AM05 predicts that a (1 0 0)-oriented LaPd<sub>5</sub>Ag<sub>2</sub> surface (space group I4/mmm) (8.3 Å film) has an E<sub>vac</sub> − E<sub>F</sub> of 3.9 eV.
vdW-DF3-opt1 gives a (1 1 0)-oriented Nb<sub>2</sub>W<sub>6</sub>Mo<sub>3</sub> surface (space group C2/m) (13.2 Å film) an E<sub>vac</sub> − E<sub>F</sub> of 4.6 eV.
LDA gives a (100) slab of Y<sub>2</sub>Pd<sub>2</sub>In (about 8 Å thick, with Ge for the outermost Pd) an E<sub>vac</sub> − E<sub>F</sub> of 3.4 eV.
r2SCAN gives a (0 1 0)-oriented Ti<sub>5</sub>In surface (space group Amm2) (7.3 Å film) an E<sub>vac</sub> − E<sub>F</sub> of 3.4 eV.
N12 gives a (11-20)-oriented PdCuSn<sub>2</sub> surface (space group P-3m1) (6.1 Å film) an E<sub>vac</sub> − E<sub>F</sub> of 3.8 eV.
r2SCAN predicts that a (1 1 0)-oriented Ti<sub>2</sub>W<sub>2</sub>C<sub>3</sub> surface (space group C2/m) (8.7 Å film) has an E<sub>vac</sub> − E<sub>F</sub> of 3.3 eV.
N12 predicts that the (001) surface of Y2CoAl4Ge2 (space group I4/mmm) (9.7 Å film) has an E<sub>vac</sub> − E<sub>F</sub> of 2.4 eV.
HSE06 gives a (1 0 1)-oriented Ta<sub>4</sub>W<sub>5</sub> surface (space group I4/mmm) (9.1 Å film) an E<sub>vac</sub> − E<sub>F</sub> of 4.0 eV.
vdW-DF3-opt2 predicts that a (1 1 0)-oriented Pd<sub>2</sub>Au<sub>3</sub>Sn<sub>2</sub> surface (space group C2/m) (9.8 Å film) has an E<sub>vac</sub> − E<sub>F</sub> of 4.7 eV.
PBEsol predicts that a (1 1 0)-oriented Ti<sub>2</sub>CoPd surface (space group P4/mmm) (4.0 Å film) has an E<sub>vac</sub> − E<sub>F</sub> of 4.1 eV.
r2SCAN predicts that a (1 0 0)-oriented Ti<sub>4</sub>MoIr<sub>3</sub> surface (space group I4/mmm) (8.8 Å film) has an E<sub>vac</sub> − E<sub>F</sub> of 4.6 eV.
HSE06 predicts that the (10-11) surface of Pt2Ag3 (space group R-3m) (4.8 Å film) (remark: doubtful) has an E<sub>vac</sub> − E<sub>F</sub> of 5.0 eV.
HSE06 gives a (0 1 0)-oriented SrZn<sub>2</sub>Sn<sub>2</sub> surface (space group P2<sub>1</sub>/m) (6.8 Å film) an E<sub>vac</sub> − E<sub>F</sub> of 4.1 eV.
HISS gives a (0 1 0)-oriented Sr<sub>3</sub>Al<sub>2</sub>Ge<sub>2</sub> surface (space group Immm) (4.8 Å film) an E<sub>vac</sub> − E<sub>F</sub> of 2.5 eV.
r2SCAN predicts that Zn<sub>In</sub> in a sheet of indium(III) chloride (1 in 8) has an E<sub>vac</sub> − E<sub>F</sub> of 8.3 eV.
r2SCAN gives a (1 1 0)-oriented La<sub>3</sub>Au<sub>2</sub>As<sub>4</sub> surface (space group C2/m) (7.9 Å film) an E<sub>vac</sub> − E<sub>F</sub> of 3.9 eV.
PBEsol predicts that a (11-20)-oriented BaYPt<sub>2</sub>P<sub>2</sub> surface (space group P-3m1) (4.1 Å film) has an E<sub>vac</sub> − E<sub>F</sub> of 3.4 eV.
BEEF-vdW gives neutral Va<sub>Se</sub> (next to 3 Mo) in a sheet of NbMo<sub>2</sub>Se<sub>6</sub> (27-atom cell) (remark: doubtful) an E<sub>vac</sub> − E<sub>F</sub> of 5.6 eV.
HSE06 gives a (1 1 0)-oriented Ti<sub>2</sub>CoIn surface (space group C2/m) (9.0 Å film) an E<sub>vac</sub> − E<sub>F</sub> of 3.2 eV.
r2SCAN predicts that the (010) surface of TaNbMo2 (space group Cmm2) (11.4 Å film) has an E<sub>vac</sub> − E<sub>F</sub> of 4.6 eV.
AM05 predicts that the (010) surface of ScBiS2 (space group C2/c) (9.1 Å film) (remark: doubtful) has an E<sub>vac</sub> − E<sub>F</sub> of 4.1 eV.
EV93 predicts that a (11-20)-oriented AuCu<sub>3</sub>Sn<sub>2</sub>Bi<sub>2</sub> surface (space group P3m1) (10.7 Å film) has an E<sub>vac</sub> − E<sub>F</sub> of 3.8 eV.
r2SCAN predicts that a (101) slab of LaRu<sub>2</sub>Sb<sub>2</sub> (about 8 Å thick (on the ordered crystal's own axes), with P for the outermost Sb) has an E<sub>vac</sub> − E<sub>F</sub> of 4.4 eV.
HSE06+D3(BJ) predicts that a freestanding sheet of MoReS<sub>3</sub>Te (space group Pm) (1 layer) (remark: doubtful) has an E<sub>vac</sub> − E<sub>F</sub> of 3.9 eV.
r2SCAN predicts that a (11-20)-oriented Be<sub>6</sub>NiZn surface (space group R-3m) (9.2 Å film) has an E<sub>vac</sub> − E<sub>F</sub> of 5.1 eV.
r2SCAN gives a (0 0 1)-oriented A15 chromium surface (6.2 Å film) an E<sub>vac</sub> − E<sub>F</sub> of 4.8 eV. Experimentally, Cr (Im-3m) has a work function of 4.6 eV (average value).
PBEsol gives a (11-20) slab of SrCu<sub>3</sub> (about 10 Å thick, with Au for the outermost Cu) an E<sub>vac</sub> − E<sub>F</sub> of 3.5 eV.
r2SCAN+D3(BJ) gives a sheet of V2CS2 (space group P-3m1) (3 layers) an E<sub>vac</sub> − E<sub>F</sub> of 5.6 eV.
HSE06 predicts that a (11-20)-oriented La<sub>4</sub>Te<sub>3</sub>S surface (space group R-3m) (4.4 Å film) has an E<sub>vac</sub> − E<sub>F</sub> of 2.7 eV.
PBEsol gives the (010) surface of NbVMo2B4 (space group Amm2) (6.3 Å film) an E<sub>vac</sub> − E<sub>F</sub> of 4.3 eV.
r2SCAN+rVV10 gives a (1 1 0)-oriented SnTe<sub>3</sub> surface (space group P4/mmm) (12.6 Å film) (remark: doubtful) an E<sub>vac</sub> − E<sub>F</sub> of 4.6 eV.
r2SCAN predicts that a (0 0 1)-oriented NbCoSi surface (space group P4/nmm) (12.3 Å film) has an E<sub>vac</sub> − E<sub>F</sub> of 3.3 eV.